Formula  Space group  Case  Method  Remark  Result
ZnSn2HgSe4  P2/m  -  GGA-PBEsol  -  density of states within about 0.2 eV of the Fermi level 0.282 states/eV per atom
Ce3Ni2B2N3  I4/mmm, #139  -1% biaxial strain in the (001) plane  r2SCAN meta-GGA  -  density of states within about 0.2 eV of the Fermi level 0.920 states/eV per atom; energy relative to the unstrained cell 2.681 meV/atom; mean in-plane stress, positive in tension -3.740 GPa
TiNiB  P-3m1, #164  -  GGA-PBEsol  -  density of states within about 0.2 eV of the Fermi level 0.576 states/eV per atom
Ba2InSbP  P21/m  -  PBEsol+D3(BJ)  -  density of states within about 0.2 eV of the Fermi level 0.457 states/eV per atom
TaWCo3Ni3  Amm2  -  PBEsol+SOC  -  density of states within about 0.2 eV of the Fermi level 0.535 states/eV per atom
CdGa3  Cmmm, #65  -1% uniaxial strain along [010]  GGA-PBEsol  -  density of states within about 0.2 eV of the Fermi level 0.346 states/eV per atom; uniaxial stress, positive in tension -0.099 GPa
Li2CdGe  Fm-3m, #225  -  GGA-PBEsol  -  density of states within about 0.2 eV of the Fermi level 0.327 states/eV per atom; mean Fermi velocity 8.798 10⁵ m/s; shear modulus (Hill average) 20.64 GPa; Young's modulus (Hill average) 53.74 GPa; elastic constant C11 52.13 GPa; elastic constant C12 41.80 GPa
IrSn4  Ccce  -3.6% biaxial strain in the (010) plane  HSE06 hybrid DFT  doubtful  density of states within about 0.2 eV of the Fermi level 0.242 states/eV per atom
Ir4AgCu  Amm2, #38  +2.4% uniaxial strain along [010]  HISS+SOC  -  density of states within about 0.2 eV of the Fermi level 0.597 states/eV per atom
Pd5Cu3  P4/mmm, #123  -  HSE06 hybrid DFT  -  density of states within about 0.2 eV of the Fermi level 0.392 states/eV per atom
Ca2Co3P  R-3m, #166  -  GGA-PBEsol  -  density of states within about 0.2 eV of the Fermi level 0.987 states/eV per atom; spin polarisation near the Fermi level -44.33 %; largest spin moment on one atom 0.456 μB
CoCuAl  F-43m, #216  -  SOGGA  -  density of states within about 0.2 eV of the Fermi level 0.862 states/eV per atom; mean Fermi velocity 2.949 10⁵ m/s
Ni3Au2Zn3  P-4m2, #115  -0.75% uniaxial strain along [001]  LDA+SOC  -  density of states within about 0.2 eV of the Fermi level 0.417 states/eV per atom
Pt2NiAl3  P-4m2, #115  -  v2-sregTM  -  density of states within about 0.2 eV of the Fermi level 0.498 states/eV per atom
Cu2CoHfSe4  I-42m, #121  -  DFT-LDA  -  density of states within about 0.2 eV of the Fermi level 0.584 states/eV per atom; spin polarisation near the Fermi level -97.39 %; largest spin moment on one atom 2.105 μB
InPbSb  R3m  on the lattice of InSnSb  HSE06 hybrid DFT  -  density of states within about 0.2 eV of the Fermi level 0.349 states/eV per atom
ZrMn2Zn3  P4/mmm  -  DFT-LDA  not the ground state  density of states within about 0.2 eV of the Fermi level 0.648 states/eV per atom; spin polarisation near the Fermi level 0.39 %; largest spin moment on one atom 2.794 μB
CrIr5As  P4/mmm, #123  on the lattice of CrPt5As  GGA-PBEsol  -  density of states within about 0.2 eV of the Fermi level 0.683 states/eV per atom; spin polarisation near the Fermi level 25.47 %; largest spin moment on one atom 0.992 μB; magnetocrystalline anisotropy per volume (positive for an easy axis) -4.410 MJ/m³; orbital moment of the most magnetic element 0.073 μB
SiTe2  I4/mcm, #140  at 1.5 GPa  r2SCAN meta-GGA  -  density of states within about 0.2 eV of the Fermi level 0.291 states/eV per atom
CaSi2  I41/amd  -  DFT-LDA  -  density of states within about 0.2 eV of the Fermi level 0.258 states/eV per atom
1T-HfTe2  -  -1.2% biaxial strain in the (0001) plane  DFT-LDA  -  density of states within about 0.2 eV of the Fermi level 0.327 states/eV per atom; mean Fermi velocity 5.933 10⁵ m/s; energy relative to the unstrained cell 2.629 meV/atom; mean in-plane stress, positive in tension -1.180 GPa
WAl3  I4/mmm, #139  -  LAK  -  density of states within about 0.2 eV of the Fermi level 0.584 states/eV per atom; mean Fermi velocity 4.476 10⁵ m/s
Hf2Fe7  C2/m, #12  +3.38% shear strain between [100] and [010]  r2SCAN meta-GGA  -  density of states within about 0.2 eV of the Fermi level 0.559 states/eV per atom; spin polarisation near the Fermi level -16.97 %; largest spin moment on one atom 2.643 μB; energy relative to the unstrained cell 4.247 meV/atom; shear stress 2.930 GPa
Hf2Ta3Bi4  Cm, #8  -  MS2  -  density of states within about 0.2 eV of the Fermi level 0.615 states/eV per atom
Y2Ga3  Cmcm, #63  -  HSE06 hybrid DFT  -  density of states within about 0.2 eV of the Fermi level 0.387 states/eV per atom
CuFeBi  P4/nmm, #129  +1.6% uniaxial strain along [001], other dimensions held  r2SCAN meta-GGA  -  density of states within about 0.2 eV of the Fermi level 0.414 states/eV per atom; spin polarisation near the Fermi level -24.33 %; largest spin moment on one atom 2.975 μB; orbital moment of the most magnetic element 0.099 μB; energy relative to the unstrained cell 1.028 meV/atom; uniaxial stress, positive in tension 0.951 GPa
FeNi3Ag  Cmcm, #63  -  r2SCAN meta-GGA  -  density of states within about 0.2 eV of the Fermi level 0.637 states/eV per atom; spin polarisation near the Fermi level -54.59 %; largest spin moment on one atom 3.183 μB
Ag4Sn2BiSb  F222  -  HSE12s  -  density of states within about 0.2 eV of the Fermi level 0.409 states/eV per atom
Ti3Sb  Pm-3n  -1.6% biaxial strain in the (001) plane  GGA-PBEsol  -  density of states within about 0.2 eV of the Fermi level 1.620 states/eV per atom; energy relative to the unstrained cell 8.529 meV/atom; mean in-plane stress, positive in tension -4.379 GPa
Ta4Ni  I4/m, #87  -  MGGAC  -  density of states within about 0.2 eV of the Fermi level 1.017 states/eV per atom
SrLaRu2Si2  P4mm, #99  -  GGA-PBEsol  -  density of states within about 0.2 eV of the Fermi level 0.711 states/eV per atom; shear modulus (Hill average) 39.49 GPa; Young's modulus (Hill average) 95.86 GPa; elastic constant C11 180.1 GPa; elastic constant C12 67.28 GPa; elastic constant C13 29.40 GPa
LaY2RhPd2Ge3  Amm2, #38  -  mBEEF  -  density of states within about 0.2 eV of the Fermi level 0.433 states/eV per atom